DFT results

With r2SCAN, we obtain for AgAl(SO<sub>4</sub>)<sub>2</sub> (space group C2/m) a ρ<sub>calc</sub> of 3.75 g/cm^3, a formation energy ΔE<sub>cp</sub> relative to the most competing phases of 5 meV per atom and a crystal binding energy relative to isolated atoms of 4.64 eV per atom.
Calculations on LiLaO<sub>2</sub> (space group P3m1) with r²SCAN+rVV10 yield a ρ<sub>calc</sub> of 4.78 g/cm^3, a formation energy ΔE<sub>cp</sub> relative to the most competing phases of 169 meV per atom and a crystal binding energy relative to isolated atoms of 5.81 eV per atom.
Calculations on VSiSb (space group P4/nmm) with PBE yield a ρ<sub>calc</sub> of 6.70 g/cm^3, a crystal binding energy relative to isolated atoms of 4.50 eV per atom and a DOS(E<sub>F</sub>) of 0.24 per eV per atom.
With PBE, we obtain for LuPdZn (space group P-62m) a ρ<sub>calc</sub> of 10.06 g/cm^3, a formation energy ΔE<sub>cp</sub> relative to the most competing phases of 9 meV per atom, a crystal binding energy relative to isolated atoms of 3.72 eV per atom and a DOS(E<sub>F</sub>) of 0.72 per eV per atom.